GaB2N2P (P3m1, no. 156), at 10 GPa
functional: DFT-PBEsol
volume: 9.4 Å³ per atom

Hf2RuNb2N5 (R3m, no. 160)
functional: PET-OMat-S (machine-learned potential)
E_form: -1.02 eV atom⁻¹

InGaAl4N6 (Cm)
functional: DFT-PBEsol
volume: 11.4 Å³ per atom

scandium oxide (Sc2O3) (R-3, no. 148)
functional: DFT-r2SCAN
remark: doubtful: it includes the strain energy of another functional's geometry
ΔE (vs. R-3c phase): 60.63 meV/atom

GaScO3 (Cm, no. 8)
functional: DFT-PBEsol
volume: 11.7 Å³ per atom

TeMoSe6 (P4/mmm, no. 123)
functional: DFT-PBE
volume: 36.0 Å³ per atom

AlB5N6 (Cm), -2.4% biaxial strain in the (100) plane
functional: DFT (LDA)
strain energy: 20.48 meV/atom
average in-plane stress (σ_xx + σ_yy)/2 (tensile > 0): -21.56 GPa

Sc2TaNbO8 (I-4, no. 82)
functional: r2SCAN+rVV10
volume: 10.8 Å³ per atom